Calculated properties

formula & symmetry & system & functional & remark & result \\
\hline
BiPSe$_4$ & No. 8 & - & SCAN & - & volume per atom 30.7 Å^3/atom \\
Al$_3$As$_2$Sb & No. 156 & uniaxial strain ∥ [1$\bar{1}$00]: -1.5% & PBE0@PBE & - & calculated bandgap energy 1.66 eV \\
MnPtNi$_6$ & No. 123 & - & DFT (PBE) & - & N(E) within ~0.2 eV of E$_F$ 1.461 states/eV per atom; spin polarization near the Fermi level -49.66 %; max. atomic spin moment m$_s$ 3.332 μ_B \\
TiTaC$_2$ & No. 59 & uniaxial strain ∥ [100]: +0.8% & MACE-MPA-0 (machine-learned potential) & without LO-TO splitting & top zone-centre optical mode 673 cm-1 \\